Ba3MnGe2O8 [P-3m1] by PBEsol+DMFT => largest screened d-shell local moment in the paramagnetic phase 4.836 Bohr magnetons, largest instantaneous d-shell moment m_inst 4.853 Bohr magnetons
IrCo4Ni [C2] by PBEsol+DMFT => largest screened d-shell local moment in the paramagnetic phase 0.772 Bohr magnetons, largest instantaneous d-shell moment m_inst 1.627 Bohr magnetons, mass enhancement factor 1.953
Ca2VO3 [Immm], Cl substituting for O (site 1 of 2), 1 in 24 by PBEsol+DMFT => largest screened d-shell local moment in the paramagnetic phase 3.844 Bohr magnetons, largest instantaneous d-shell moment m_inst 3.888 Bohr magnetons
CoSb2O6 [P-31m] by PBEsol+DMFT (remark: not the ground state) => largest screened d-shell local moment in the paramagnetic phase 2.893 Bohr magnetons, largest instantaneous d-shell moment m_inst 2.914 Bohr magnetons
SrLaTi2O6 [I-42m], La_Sr^{×} center, 40-atom supercell by PBEsol+DMFT => largest screened d-shell local moment in the paramagnetic phase 0.228 Bohr magnetons, largest instantaneous d-shell moment m_inst 1.285 Bohr magnetons
NiB2O4 [C2/c] by PBEsol+DMFT (remark: not the ground state) => largest screened d-shell local moment in the paramagnetic phase 1.884 Bohr magnetons, largest instantaneous d-shell moment m_inst 1.914 Bohr magnetons
CrMn2Al [P4/mmm], (110) surface, 8.0 Å film by PBEsol+DMFT => largest screened d-shell local moment in the paramagnetic phase 1.745 Bohr magnetons, largest instantaneous d-shell moment m_inst 2.614 Bohr magnetons, mass enhancement factor 2.624
Fe2PdMn6 [C2/m] by PBEsol+DMFT (remark: not the ground state) => largest screened d-shell local moment in the paramagnetic phase 1.758 Bohr magnetons, largest instantaneous d-shell moment m_inst 2.631 Bohr magnetons, mass enhancement factor 2.563
Pd5Ni [P4/mmm] by PBEsol+DMFT => largest screened d-shell local moment in the paramagnetic phase 0.702 Bohr magnetons, largest instantaneous d-shell moment m_inst 1.071 Bohr magnetons, mass enhancement factor 1.538
NiPt2I9 [P321] by PBEsol+DMFT => largest screened d-shell local moment in the paramagnetic phase 0.855 Bohr magnetons, largest instantaneous d-shell moment m_inst 1.020 Bohr magnetons
W2MoSiC4 [P3m1] by PBEsol+DMFT => largest screened d-shell local moment in the paramagnetic phase 0.190 Bohr magnetons, largest instantaneous d-shell moment m_inst 1.760 Bohr magnetons
Fe4Ir, (110) surface slab, ~9 Å thick ({310} of the parent cubic lattice) by PBEsol+DMFT => largest screened d-shell local moment in the paramagnetic phase 2.723 Bohr magnetons, largest instantaneous d-shell moment m_inst 2.889 Bohr magnetons
YNiZn3 [P21/m] by PBEsol+DMFT => largest screened d-shell local moment in the paramagnetic phase 0.045 Bohr magnetons, largest instantaneous d-shell moment m_inst 0.918 Bohr magnetons, mass enhancement factor 1.069
orthorhombic CuGeO3 [Pmma] by PBEsol+DMFT (remark: not the ground state) => largest screened d-shell local moment in the paramagnetic phase 0.862 Bohr magnetons, largest instantaneous d-shell moment m_inst 0.941 Bohr magnetons
paraguanajuatite (Bi2Se3), vanadium atom occupying a Bi lattice site, substitution level 1/14 by PBEsol+DMFT => largest screened d-shell local moment in the paramagnetic phase 2.306 Bohr magnetons, largest instantaneous d-shell moment m_inst 2.604 Bohr magnetons
Cu3Au-type PtCu3, Fe_Pt center, substitution level 1/8 by PBEsol+DMFT => largest screened d-shell local moment in the paramagnetic phase 2.612 Bohr magnetons, largest instantaneous d-shell moment m_inst 2.743 Bohr magnetons
Ni3InSnSe2 [R-3m] by PBEsol+DMFT => largest screened d-shell local moment in the paramagnetic phase 0.068 Bohr magnetons, largest instantaneous d-shell moment m_inst 0.981 Bohr magnetons
WVO4 [Pbcn], (010) surface, 5.5 Å film by PBEsol+DMFT (remark: not the ground state) => largest screened d-shell local moment in the paramagnetic phase 2.884 Bohr magnetons, largest instantaneous d-shell moment m_inst 2.978 Bohr magnetons
K2LaRuO6 [Fm-3m] by PBEsol+DMFT => largest screened d-shell local moment in the paramagnetic phase 0.499 Bohr magnetons, largest instantaneous d-shell moment m_inst 1.762 Bohr magnetons
corundum-type Ti2O3 [R-3c], Li_Ti center, substitution level 1/16 by PBEsol+DMFT => largest screened d-shell local moment in the paramagnetic phase 0.513 Bohr magnetons, largest instantaneous d-shell moment m_inst 1.419 Bohr magnetons
Co2Ni2Cu3 [R-3m] by PBEsol+DMFT => largest screened d-shell local moment in the paramagnetic phase 0.913 Bohr magnetons, largest instantaneous d-shell moment m_inst 1.627 Bohr magnetons
ZrNi6Pt2 [Immm] by PBEsol+DMFT => largest screened d-shell local moment in the paramagnetic phase 0.207 Bohr magnetons, largest instantaneous d-shell moment m_inst 1.038 Bohr magnetons, mass enhancement factor 1.700
Fe5Al4Si [P4/mmm] by PBEsol+DMFT => largest screened d-shell local moment in the paramagnetic phase 0.572 Bohr magnetons, largest instantaneous d-shell moment m_inst 1.719 Bohr magnetons, mass enhancement factor 1.612
K2PdS2 [Immm], (100) face, 5.4 Å thick layer by PBEsol+DMFT => largest screened d-shell local moment in the paramagnetic phase 0.229 Bohr magnetons, largest instantaneous d-shell moment m_inst 0.736 Bohr magnetons